First-principles data

DD-r2SCAN + one-dimensional multiphonon theory with HSE06 coupling gives the Bi-Bi pair (Bi_Si–Bi_Si) in c-Si (net magnetization 1 μB (q = +1), 0 μB (q = 0)) (remark: one charge is never the lowest (negative U); it has rearranged away from the named sites; the pair isn't bound at some charges; one vibration describes it poorly; from an extrapolated curve; such values missed their lab check badly, and real capture can be far faster) a hole capture cross section by direct multiphonon emission at 300 K for the defect in charge state 0 of 2e-24 cm². RPBE on PBEsol geometries predicts that substitutional Sb (Ta site) at the 1/2⟨111⟩ dislocation of screw character in cubic Ta in Im-3m, cubic (dislocation with b = 1/2⟨111⟩ lying along ⟨111⟩, defect–image distance 8.5 Å along the line) (remark: the same calculation in r2SCAN missed its lab check) has a segregation energy to the dislocation, sign chosen so that positive means attraction of 0.24 eV. DFT-r2SCAN gives the (10-14) facet of hexagonal SiC in P6_3mc, hexagonal (4H polytype, 16.5 Å slab, relaxed in a 1×1 cell, cleaved between planes 0.16 Å apart, Si-terminated on one side and C-terminated on the other, on the C-terminated face, the Si atom 0.28 Å below the outermost atom) (remark: may depend on the slab's thickness) a vertical shift from the bulk lattice site (positive towards the vacuum) of -0.26 Å, an in-plane displacement from the bulk position of 0.10 Å, a Bader charge of 2.60 e, a d_min(Si-C) of 1.767 Å and a site-resolved magnetic moment of 0.00 μB. r2SCAN+rVV10 gives the reaction Fe(CO)5 → Fe(CO)4* + CO (neutral ligand's displacement) on β-Si3N4(0001) surface with 6.0 NH2/nm² and 6.0 NH/nm² (1.50 nm² surface cell) (remark: not checked against measurements) a ΔE_ads before reaction (negative if bound) of -0.44 eV, a reaction energy from separated reactants to separated products of 0.57 eV, a reaction energy from separated reactants to separated products, best site found of 0.38 eV, a product-complex energy relative to the separated reactants (products adsorbed, not yet desorbed) of 0.49 eV and an energy cost of desorbing the gaseous product from the surface of 0.08 eV. DFT-r2SCAN predicts that H_i near the interfaces of Hf0.5Zr0.5O2 with a SiO2 interlayer on Si(001) (0.7 Å into the amorphous SiO2 from interface 2, the first interface of SiO2 with Hf0.5Zr0.5O2, bonded to 1 O at charge +1, bonded to 1 Hf at charge -1, Fermi level at the VBM of Si, against H2 molecules) (remark: one site in one model; the H stays a proton, with its electrons on the stack's own atoms; not checked against measurements) has a formation energy of the 0 charge state of 2.09 eV. DD-r2SCAN gives the H-Si pair (H_i–Si_Hf) in tetragonal HfSiO4 in I4_1/amd, tetragonal (lowest formation energy configuration for each q) (remark: not checked against measurements) a P_min (q = +1, E_F at VBM), lowest principal value of the elastic dipole tensor P_ij (P > 0 for expansion) of -20.9 eV, an intermediate principal component of the defect elastic dipole in charge state +1, Fermi energy at the valence-band maximum, positive for a defect that expands the host of -9.6 eV and a highest principal component of the elastic dipole tensor, P_max (charge state +1, Fermi level at the valence band maximum, positive for expansion of the host) of 10.8 eV. ωB97M-V//ωB97X-D3(BJ) gives gaseous Pt(OH)(acac) (name: (acetylacetonato)(hydroxo)platinum) a Pt 5d component of the MO hosting the attached electron after geometry relaxation of the anion of 47 %, a Pt 6s component of the MO hosting the attached electron after geometry relaxation of the anion of 27 %, an O 2p component of the MO hosting the attached electron after geometry relaxation of the anion of 19 % and an excess-electron orbital RMS radius (optimised anion) of 1.7 Å. DFT-r2SCAN gives a monolayer of In2SSe2 adopting the α-In2Se3 structure, layer sequence Se–In–Se–In–S from top to bottom (initialized polar with the tetrahedrally coordinated metal underneath the octahedrally coordinated one, then relaxed) (remark: not checked against measurements; another form is lower than the polar one) a lattice parameter of 3.993 Å, a thickness d (outermost atomic plane to outermost atomic plane) of 6.63 Å, a z of the middle anion minus the mean metal z of 0.404 Å, a 2D electric polarization along the upward surface normal of -11.15 pC/m and a step in the planar-averaged electrostatic potential, upper vacuum minus lower of -1.259 V. HSE06 on r2SCAN+rVV10 geometries predicts that antipolar orthorhombic (Pbca) HfO2 with La on 6.25% of the cation sites and compensating vacancies on 1.56% of the O sites (clamped to the polar phase's (001) plane at +3% biaxial strain, in its own lowest orientation, one quasi-random Hf30La2O63 cell) (remark: not checked against measurements) has a HOMO energy relative to the polar Pca2_1 film, anion-aligned of 0.06 eV and an E_CBM − E_CBM(polar Pca21 film), aligned at the anions of 0.70 eV. r2SCAN on HSE06 geometries predicts that the Zn-Mn pair (Zn_Ga–Mn_Ga) in wurtzite GaN (net charge -1, S = 2 spin state, roughly Cs-symmetric) has a total spin population on the Ga atoms of 0.12 electrons, a total spin population on the Mn atoms of 3.73 electrons, a total spin population on the N atoms of 0.15 electrons and a total spin population on the Zn atoms of 0.00 electrons. RPBE//rev-vdW-DF2 predicts that the reaction 1/2 [Cu(iPr-amd)]2(g) + 1/2 N2O(g) → Cu(s) + CH3CH(CH3)NC(CH3)NC(CH3)CH3(g) + 1/2 N2(g) + 1/2 H2O(g) (iPr-amd: N,N'-diisopropylacetamidinate) (remark: this method missed its lab check, putting depositions too far uphill) has an E_elec(products) − E_elec(reactants) of -1.16 eV, a reaction free energy ΔG(T = 200 °C, p_i = 1 bar for each gas) of -2.19 eV, a reaction free energy ΔG(T = 300 °C, p_i = 1 bar for each gas) of -2.39 eV and a reaction free energy ΔG(T = 400 °C, p_i = 1 bar for each gas) of -2.58 eV. DFT-HSE06 predicts that a Re substitutional on Al (Re_Al) in α-Al2O3 (charge +2, spin 1, about C1 symmetry, nucleus: O with 3 Al at 1.91 to 2.10 Å and 1 Re at 1.99 Å, 1.99 Å from the atom with the most spin) has a ¹⁷O HFC principal value A_ii (lowest in magnitude) of 1.47 MHz, an intermediate-magnitude principal value of the ¹⁷O hyperfine tensor of 2.23 MHz, a ¹⁷O principal hyperfine coupling constant (largest in magnitude) of -9.23 MHz and a core-polarisation term of the isotropic ¹⁷O HFCC of 2.06 MHz. LAK on r2SCAN geometries predicts that an O atom (bonded to 4 In; to 3 In without the defect; 3.38 Å from the defect) at an O vacancy with one H 3.8 Å away (charge -1; as H on metal; the missing O was bonded to 3 In; the metals nearest to the vacant site are In at 1.8 Å, In at 1.9 Å, In at 2.2 Å, In at 3.5 Å and In at 3.5 Å) in a-In2O3 (remark: such values missed their lab check; a learned potential made the glass; it may ionize in a larger cell; metals trap two of the electrons, and in HSE06 such forms are almost never as stable as charge +1; the sign means little, as η is near 1) has a ¹⁷O NMR quadrupolar coupling parameter C_Q of -2.25 MHz. r2SCAN on r2SCAN+rVV10 geometries predicts that Sb-doped 2H-MoSe2 (P63/mmc, 6.25% of Se sites substituted, 2.0×10²¹ cm⁻³) (bulk layered material, ordered neutral dopants, lattice constants fixed at pristine r2SCAN+rVV10 values, SOC neglected) (remark: the same calculation in HSE06 missed its lab check) has a calculated band gap change of the undoped host at the same hole concentration in a jellium background of 0.016 eV. rev-vdW-DF2//r2SCAN+rVV10 predicts that the etch step (*O)3SiF + HF(g) + NH3(g) → (*O)2SiF2 + *OH + NH3(g) (HF breaking the Si-O back bond, with NH3 as the proton's relay) on a-SiO2 with 4.1 OH/nm² (Si site with initial d(Si–F) = 1.59 Å and d(Si–O) = 1.60, 1.63, 1.63 Å, 1.45 nm² supercell) (remark: r2SCAN+rVV10 missed its lab check on barriers; one patch of a glass that a learned potential made; one site of one small amorphous model; the reference surface relaxed to a lower form; the surface is metastable, as it has a lower form) has an activation barrier relative to the adsorbed state of 0.62 eV, an energy of the transition state relative to the isolated reactants of -1.06 eV and a reverse activation barrier relative to the adsorbed products of 0.58 eV. HSE06 on r2SCAN geometries gives an In atom (bonded to 6 O; 2.63 Å from the defect) at interstitial H (charge +1; as a hydroxyl; nearest metals In at 2.5 Å, Ga at 2.6 Å, In at 2.6 Å, Ga at 2.8 Å and In at 2.8 Å) in amorphous In-Ga oxide (In:Ga = 2:1) (remark: such values missed their lab check, which had only other elements; a learned potential made the glass; the sign means little, as η is near 1) a ¹¹⁵In nuclear quadrupole coupling constant (C_Q) of 71 MHz. LAK on r2SCAN geometries gives an O atom (bonded to 1 In and 2 Ga; 3.16 Å from the defect) at an O vacancy holding one H (charge +1; as H on metal; the missing O was bonded to 1 In, 1 Ga and 1 Zn; nearest metals Ga at 1.8 Å, Zn at 1.9 Å, In at 2.3 Å, Ga at 3.2 Å and Ga at 3.5 Å) in amorphous multicomponent oxide with In, Ga and Zn cations in a mole ratio of 3:2:1 (remark: such values missed their lab check; a learned potential made the glass) a ¹⁷O NMR quadrupolar coupling parameter C_Q of 4.42 MHz. PBE0-D3(BJ)//ωB97X-D3(BJ) gives the silyl-transfer reaction NbCl5 + Si2Cl6 → Nb(SiCl3)Cl4 + SiCl4 in the gas phase (remark: not checked against measurements) an enthalpy change from reactants to products at 298 K of 9.0 kJ/mol. DFT-r2SCAN predicts that an In atom (with a share of the trapped electrons; neighbours O at 2.16, 2.21, 2.21 and 2.35 Å; nearest metal In at 3.00 Å; 1.96 Å from the defect) at an O vacancy (charge 0; the missing O was bonded to 4 In; nearest metals In at 1.7 Å, In at 2.0 Å, In at 2.5 Å, In at 2.9 Å and Zn at 3.7 Å) in amorphous multicomponent oxide with In, Ga and Zn cations in a mole ratio of 10:1:1 (remark: a learned potential made the glass) has a defect-induced increase in the s-electron population of the atom's sphere of 0.12. DFT-PBEsol predicts that Mn substituting for Co at the coincidence interface of Si-terminated CoSi2(111) with Ta-terminated WC-type TaN(0001) (one solute atom per 0.86 nm², matched at 7:12 surface cells, rotated by 10.9°, TaN strained by -2.2% and -2.2%) (remark: the same calculation in r2SCAN missed its lab check; an idealized interface, with no sites tried inside the TaN; the conductor would break within itself first) has a Rice-Wang strengthening energy per solute atom (positive = strengthening, negative = embrittling), solute remaining on the TaN surface of 2.13 eV. PBEsol on HSE06 geometries gives an Ag substitutional on Hf (Ag_Hf) in m-HfO2 (q = -2, S = 1/2, approximately C1 symmetry) a total spin population on the Ag atoms of 0.45 electrons, a total spin population on the Hf atoms of 0.02 electrons and a total spin population on the O atoms of 0.53 electrons. DFT-PBEsol predicts that amorphous Ti72C18N10 (a-Ti72C18N10) (rapidly cooled from the liquid state) (remark: a learned potential made the glass) has a DOS(E_F) of 0.90 states/(eV atom). rev-vdW-DF2 gives Si-terminated RhSi(011) (MnP type) with subsurface interstitial N (b < a < c setting, least strongly bound N of an adlayer of 5.1 nm⁻² (4/cell), others kept on the surface, lowest-energy subsurface site ≤ 2.15 Å deep) a N height above the topmost atoms of the clean surface of -1.74 Å, a d_min(N–Si) of 1.79 Å, a d_min(N–Rh) of 2.05 Å, a nearest-neighbor N–N distance between this atom and the rest of the layer of 2.79 Å and an atoms-in-molecules (AIM) charge of nitrogen of -1.67 e. LAK on r2SCAN geometries gives an O atom (bonded to 3 Ga; 2.63 Å from the defect) at an O vacancy with one H 3.2 Å away (charge -1; as H on metal; the missing O was bonded to 3 Ga; the metals nearest to the vacant site are Ga at 1.6 Å, In at 1.8 Å, Ga at 2.1 Å, Ga at 3.1 Å and Ga at 3.4 Å) in In-Ga-O in the amorphous phase (In:Ga at. ratio 1:5) (remark: such values missed their lab check; a learned potential made the glass; metals trap two of the electrons, and in HSE06 such forms are almost never as stable as charge +1) a ¹⁷O NMR quadrupolar coupling parameter C_Q of 5.57 MHz. transition-state theory with Eckart tunneling on ωB97M-V//ωB97X-D3(BJ) predicts that the vapor-phase ligand metathesis of Si(CH2CH3)2(CH3)2 with Zn(C2H5)2 giving Si(CH2CH3)3(CH3) and Zn(C2H5)(CH3) (remark: not checked against measurements) has a log10 P_rxn (per collision, T = 100 °C, high-pressure limit) of -37.5, a log10 P_rxn (per collision, T = 200 °C, high-pressure limit) of -31.1, a log10 P_rxn (per collision, T = 300 °C, high-pressure limit) of -27.0 and a log10 P_rxn (per collision, T = 400 °C, high-pressure limit) of -24.0. B3LYP-D4/C-PCM gives the fourth transition state in the aqueous oxidation of the Zn-Te bond of Zn(OH)(H2O)2-TeH (a cluster model of ZnTe) by Br2 (3 further explicit waters, etchant at 1 mol/L, multistep oxidation; at this point: Zn-Br forms and Zn-Te breaks) (remark: the vibrations don't confirm a saddle) a Zn(central)–Te(leaving) bond length of 2.910 Å, an imaginary frequency magnitude of 26 cm⁻¹, an interatomic distance r(Zn-Br) for the developing bond of 2.786 Å and an angle between the incoming and leaving groups at the reaction center of 62 deg. r2SCAN+rVV10 gives Re_5 cluster adsorbed on Ir(111) (most stable 3D or vertical isomer) a minimum Re–Re distance within the cluster of 2.44 Å, a closest contact with a surface Ir atom of 2.48 Å, a net Bader charge of the cluster of 1.44 e, a sum of the Hirshfeld spin moments of the cluster atoms of 0.0 μB and a cluster–substrate binding energy excluding the relaxation of the detached cluster (positive = bound) of 16.27 eV. LAK on r2SCAN geometries predicts that GaAlAs2 (P-4m2) with Be on 12.5% of the Ga sites (1.4×10²¹ cm⁻³) (ordered alloy, periodic array of neutral dopants, at the undoped r2SCAN lattice, no spin-orbit coupling) (remark: the same calculation in HSE06 missed its lab check) has a m_opt,c of the pristine host under rigid-band hole doping to the same carrier concentration of 0.527 m0 and an optical (conductivity) effective mass of holes normal to the c axis (undoped host, RBA, same carrier density) of 0.525 m0. PBEsol on HSE06 geometries predicts that the Ge-Ge pair (Ge_Zr–Ge_Zr) in monoclinic ZrO2 in P2_1/c, monoclinic (charge +1, spin 1/2, about Ci symmetry, nucleus: Zr with 7 O at 2.03 to 2.44 Å, 3.92 Å from the atom with the most spin, mean of 2 alike) (remark: the isotropic part lacks core polarization) has an anisotropic component (A∥ − A_iso)/2 of the ⁹¹Zr hyperfine tensor of -0.49 MHz. LC-ωPBE-D3(BJ)/SMD//B3LYP-D4 with no outer waters gives the aqueous conversion of [Ce(C7H4O3)(H2O)6]⁺ (square antiprismatic, doublet, ligand bound by 1 carboxyl O and 1 phenolic O) to [Ce(C7H4O3)(H2O)5]⁺ (capped trigonal prismatic, doublet, ligand bound by 1 carboxyl O and 1 phenolic O) (balanced by liquid water; ligand, in any protonation state: salicylate) (remark: not checked against measurements) a standard Gibbs energy change at 25 °C of -6.4 kJ/mol. r2SCAN+rVV10//rev-vdW-DF2 gives the reaction CO* → C* + O* on Si-terminated TaSi2(10-12) precovered with 15.7 Si per nm² (1.53 nm² cell) (remark: the same calculation in rev-vdW-DF2 missed its lab check on clean surfaces' barriers; an adsorbed state may be short-lived; the layer has a lower arrangement that the search missed; the saddle has no imaginary mode on a rigid slab; the surface itself rearranges; the layer is metastable) a reaction barrier measured from the adsorbed reactant of 0.57 eV. r2SCAN+rVV10 gives a gain peak (mostly the C-O stretch of CO bonded to W; the higher in wavenumber of 2 such) in the infrared difference spectrum (after less before, reacting groups only, field normal to the surface, 20 cm-1 line width) of the step W(CO)6 → W(CO)5* + CO* on clean Ru(0001) (cell area 1.0 nm²) (remark: such values missed their lab check in r2SCAN+rVV10; the product may have lower forms) a vibrational frequency in the harmonic approximation of 2106 cm⁻¹.